First-principles data

- C4H6FKN2O6S (space group P-1): r2SCAN+rVV10 2p-projected electron count per F site in the occupied bands 5.3, occupied F 2p band center relative to the valence band maximum -4.92 eV
- Y2Al2GeSi (space group Amm2, #38): r²SCAN 4d-projected electron count per Y site in the occupied bands 2.2, EF-referenced center of mass of the occupied Y 4d partial DOS -2.37 eV, 3p-projected electron count per Al site in the occupied bands 2.1, EF-referenced center of mass of the occupied Al 3p partial DOS -3.94 eV, 4s-projected electron count per Ge site in the occupied bands 1.3, EF-referenced center of mass of the occupied Ge 4s partial DOS -8.79 eV
- Li2BiPaO6 (space group R-3, #148): r²SCAN 6s-projected electron count per Bi site in the occupied bands 1.0, occupied Bi 6s band center relative to the valence band maximum -8.41 eV, 6p-projected electron count per Bi site in the occupied bands 1.1, occupied Bi 6p band center relative to the valence band maximum -3.96 eV, 6d-projected electron count per Pa site in the occupied bands 1.6, occupied Pa 6d band center relative to the valence band maximum -2.91 eV
- LaNi3Ir2 (space group Cmmm, #65): r²SCAN 5d-projected electron count per La site in the occupied bands 2.3, EF-referenced center of mass of the occupied La 5d partial DOS -3.01 eV, 4f-projected electron count per La site in the occupied bands 0.2, EF-referenced center of mass of the occupied La 4f partial DOS -1.87 eV, 3d-projected electron count per Ni site in the occupied bands 8.8, EF-referenced center of mass of the occupied Ni 3d partial DOS -1.87 eV
- MnCu5In2 (space group P4/mmm): r²SCAN 3d-projected electron count per Mn site in the occupied bands 5.6, EF-referenced center of mass of the occupied Mn 3d partial DOS -3.33 eV, 3d-projected electron count per Cu site in the occupied bands 9.8, EF-referenced center of mass of the occupied Cu 3d partial DOS -3.30 eV, 5s-projected electron count per In site in the occupied bands 1.3, EF-referenced center of mass of the occupied In 5s partial DOS -6.63 eV
- C12H10I3N2Sb (space group P-1): r2SCAN+rVV10 2p-projected electron count per N site in the occupied bands 3.5, occupied N 2p band center relative to the valence band maximum -5.33 eV, 1s-projected electron count per H site in the occupied bands 0.7, occupied H 1s band center relative to the valence band maximum -6.52 eV, 2p-projected electron count per C site in the occupied bands 2.7, occupied C 2p band center relative to the valence band maximum -5.55 eV
- Rb4CoBr6 (space group Cc, #9): r2SCAN+U+rVV10 4p-projected electron count per Rb site in the occupied bands 6.0, occupied Rb 4p band center relative to the valence band maximum -9.30 eV, 3d-projected electron count per Co site in the occupied bands 7.3, occupied Co 3d band center relative to the valence band maximum -3.34 eV, 4p-projected electron count per Br site in the occupied bands 5.7, occupied Br 4p band center relative to the valence band maximum -1.13 eV
- Ca4U2O9 (space group P-3c1): r2SCAN+U 6d-projected electron count per U site in the occupied bands 1.7, occupied U 6d band center relative to the valence band maximum -3.73 eV, 5f-projected electron count per U site in the occupied bands 2.5, occupied U 5f band center relative to the valence band maximum -1.56 eV, 2p-projected electron count per O site in the occupied bands 4.9, occupied O 2p band center relative to the valence band maximum -2.71 eV
- Ba4PAt3 (space group Cmmm, #65): r2SCAN+rVV10 5p-projected electron count per Ba site in the occupied bands 5.9, EF-referenced center of mass of the occupied Ba 5p partial DOS -14.90 eV, 3p-projected electron count per P site in the occupied bands 4.9, EF-referenced center of mass of the occupied P 3p partial DOS -2.29 eV, 6p-projected electron count per At site in the occupied bands 5.7
- Zr2Ni2InBi (space group I-42d, #122): r²SCAN 5p-projected electron count per In site in the occupied bands 2.6, occupied In 5p band center relative to the valence band maximum -1.86 eV, 6s-projected electron count per Bi site in the occupied bands 1.6, occupied Bi 6s band center relative to the valence band maximum -11.60 eV, 6p-projected electron count per Bi site in the occupied bands 3.7, occupied Bi 6p band center relative to the valence band maximum -3.31 eV
- YSc2GaO (space group P4/mmm, #123): r²SCAN 4d-projected electron count per Y site in the occupied bands 2.2, EF-referenced center of mass of the occupied Y 4d partial DOS -2.60 eV, 3d-projected electron count per Sc site in the occupied bands 1.8, EF-referenced center of mass of the occupied Sc 3d partial DOS -2.07 eV, 4s-projected electron count per Ga site in the occupied bands 1.2, EF-referenced center of mass of the occupied Ga 4s partial DOS -6.76 eV
- NbV2Au2 (space group I4/mmm, #139): r²SCAN 4d-projected electron count per Nb site in the occupied bands 4.4, EF-referenced center of mass of the occupied Nb 4d partial DOS -2.26 eV, 3d-projected electron count per V site in the occupied bands 3.8, EF-referenced center of mass of the occupied V 3d partial DOS -1.87 eV, 5d-projected electron count per Au site in the occupied bands 9.6, EF-referenced center of mass of the occupied Au 5d partial DOS -5.02 eV
- PdInSn2 (space group P21/m, #11): r²SCAN 4d-projected electron count per Pd site in the occupied bands 9.3, EF-referenced center of mass of the occupied Pd 4d partial DOS -3.51 eV, 5s-projected electron count per In site in the occupied bands 1.4, EF-referenced center of mass of the occupied In 5s partial DOS -4.75 eV, 5p-projected electron count per In site in the occupied bands 1.7, EF-referenced center of mass of the occupied In 5p partial DOS -4.03 eV
- BaLa3Cr3TiO12 (space group P2/c, #13): r2SCAN+U 3d-projected electron count per Cr site in the occupied bands 4.1, occupied Cr 3d band center relative to the valence band maximum -2.31 eV, 3d-projected electron count per Ti site in the occupied bands 1.9, occupied Ti 3d band center relative to the valence band maximum -4.22 eV, 2p-projected electron count per O site in the occupied bands 5.0, occupied O 2p band center relative to the valence band maximum -3.16 eV
- CsPbHgBr5 (space group C2/c, #15): r2SCAN+rVV10 5p-projected electron count per Cs site in the occupied bands 6.0, occupied Cs 5p band center relative to the valence band maximum -7.01 eV, 6s-projected electron count per Pb site in the occupied bands 2.0, occupied Pb 6s band center relative to the valence band maximum -6.46 eV, 6p-projected electron count per Pb site in the occupied bands 1.4, 5d-projected electron count per Hg site in the occupied bands 10
- Y6SnAs3S2 (space group C2/m): r²SCAN 4d-projected electron count per Y site in the occupied bands 2.0, 5s-projected electron count per Sn site in the occupied bands 1.3, EF-referenced center of mass of the occupied Sn 5s partial DOS -7.41 eV, 5p-projected electron count per Sn site in the occupied bands 3.2, EF-referenced center of mass of the occupied Sn 5p partial DOS -1.65 eV, 4s-projected electron count per As site in the occupied bands 1.5
- ScZrFe2 (space group P4/mmm): r²SCAN 3d-projected electron count per Sc site in the occupied bands 1.9, EF-referenced center of mass of the occupied Sc 3d partial DOS -1.46 eV, 4d-projected electron count per Zr site in the occupied bands 3.3, EF-referenced center of mass of the occupied Zr 4d partial DOS -2.10 eV, 3d-projected electron count per Fe site in the occupied bands 6.8, EF-referenced center of mass of the occupied Fe 3d partial DOS -2.16 eV
- TaZnGa2 (space group I-4m2): r²SCAN 4p-projected electron count per Ga site in the occupied bands 2.4, EF-referenced center of mass of the occupied Ga 4p partial DOS -3.71 eV
- Sc5Ga3Al (space group P63/mcm, #193): r²SCAN 3p-projected electron count per Al site in the occupied bands 2.1, EF-referenced center of mass of the occupied Al 3p partial DOS -2.98 eV
- CuPuSnS3 (space group P21/m, #11): r²SCAN 3d-projected electron count per Cu site in the occupied bands 9.7, occupied Cu 3d band center relative to the valence band maximum -2.45 eV, 6d-projected electron count per Pu site in the occupied bands 2.1, 5f-projected electron count per Pu site in the occupied bands 5.4, occupied Pu 5f band center relative to the valence band maximum -0.76 eV, 5s-projected electron count per Sn site in the occupied bands 1.8
- Li2SrNpBr8 (space group P-1, #2): r2SCAN+U 6d-projected electron count per Np site in the occupied bands 2.2, 5f-projected electron count per Np site in the occupied bands 3.8, occupied Np 5f band center relative to the valence band maximum -1.01 eV, 4p-projected electron count per Br site in the occupied bands 5.5, occupied Br 4p band center relative to the valence band maximum -1.16 eV
- alpha-manganese molybdate (space group C2/m, #12): r2SCAN+U 3d-projected electron count per Mn site in the occupied bands 5.1, occupied Mn 3d band center relative to the valence band maximum -2.27 eV, 4d-projected electron count per Mo site in the occupied bands 3.4, occupied Mo 4d band center relative to the valence band maximum -5.15 eV, 2p-projected electron count per O site in the occupied bands 4.9, occupied O 2p band center relative to the valence band maximum -3.66 eV
- La3Y2Bi3 (space group P63/mcm, #193): r2SCAN+rVV10 6s-projected electron count per Bi site in the occupied bands 1.6, EF-referenced center of mass of the occupied Bi 6s partial DOS -11.15 eV, 6p-projected electron count per Bi site in the occupied bands 3.6, EF-referenced center of mass of the occupied Bi 6p partial DOS -2.80 eV
- Bi4GeTe6S (space group P-3m1, #164): r2SCAN+rVV10 5s-projected electron count per Te site in the occupied bands 1.9, occupied Te 5s band center relative to the valence band maximum -10.85 eV, 5p-projected electron count per Te site in the occupied bands 4.3, occupied Te 5p band center relative to the valence band maximum -2.36 eV, 3p-projected electron count per S site in the occupied bands 4.7, occupied S 3p band center relative to the valence band maximum -2.84 eV
- BaCu5As3 (space group Cmcm, #63): r²SCAN 4p-projected electron count per As site in the occupied bands 4.3, EF-referenced center of mass of the occupied As 4p partial DOS -3.65 eV
- La4RuSi (space group C2/c, #15): r²SCAN 3p-projected electron count per Si site in the occupied bands 2.9, EF-referenced center of mass of the occupied Si 3p partial DOS -1.80 eV
- Cs2KGdI6 (space group Fm-3m): r2SCAN+rVV10 5p-projected electron count per Cs site in the occupied bands 6.0, occupied Cs 5p band center relative to the valence band maximum -7.62 eV, 3p-projected electron count per K site in the occupied bands 6.0, occupied K 3p band center relative to the valence band maximum -12.55 eV, 5d-projected electron count per Gd site in the occupied bands 1.8, 4f-projected electron count per Gd site in the occupied bands 7.1
- AcRh2Si (space group Cmcm, #63): r²SCAN 6d-projected electron count per Ac site in the occupied bands 2.1, EF-referenced center of mass of the occupied Ac 6d partial DOS -2.81 eV, 5f-projected electron count per Ac site in the occupied bands 0.5, EF-referenced center of mass of the occupied Ac 5f partial DOS -2.50 eV, 4d-projected electron count per Rh site in the occupied bands 8.4, EF-referenced center of mass of the occupied Rh 4d partial DOS -2.64 eV
- Li6Ni5O10 (space group P-1, #2): r2SCAN+U 3d-projected electron count per Ni site in the occupied bands 8.1, EF-referenced center of mass of the occupied Ni 3d partial DOS -3.45 eV, 2p-projected electron count per O site in the occupied bands 5.2, EF-referenced center of mass of the occupied O 2p partial DOS -3.27 eV
- Cs3CaHg2F9 (space group P-3m1, #164): r²SCAN 5p-projected electron count per Cs site in the occupied bands 6.0, occupied Cs 5p band center relative to the valence band maximum -5.73 eV, 5d-projected electron count per Hg site in the occupied bands 9.9, occupied Hg 5d band center relative to the valence band maximum -3.93 eV, 2p-projected electron count per F site in the occupied bands 5.8, occupied F 2p band center relative to the valence band maximum -2.13 eV
- Tl2S (space group P31m): r2SCAN+rVV10 6s-projected electron count per Tl site in the occupied bands 1.7, occupied Tl 6s band center relative to the valence band maximum -4.70 eV, 6p-projected electron count per Tl site in the occupied bands 1.1, 3p-projected electron count per S site in the occupied bands 4.6, occupied S 3p band center relative to the valence band maximum -2.21 eV
- Ba8RhAs3I4 (space group R-3m, #166): r2SCAN+rVV10 4p-projected electron count per As site in the occupied bands 5.0, occupied As 4p band center relative to the valence band maximum -0.33 eV, 5p-projected electron count per I site in the occupied bands 5.7, occupied I 5p band center relative to the valence band maximum -3.43 eV